Simulation summary

At the GGA-PBEsol level, the band of the O-H stretch of weakly hydrogen-bonded OH bonded to Si (the higher in wavenumber of 2 such; 2 modes per cell) at the reacting site before the step O-H* + Si(nPr)(OMe)3 → O-Si(OMe)3* + C3H8 on α-cristobalite SiO<sub>2</sub>(101) with a single-silanol density of 4.9 nm⁻² (in-plane cell area of 1.6 nm²) (remark: such values missed their lab check in r2SCAN+rVV10) shows a harmonic wavenumber (intensity-weighted mean) of 3589 cm-1.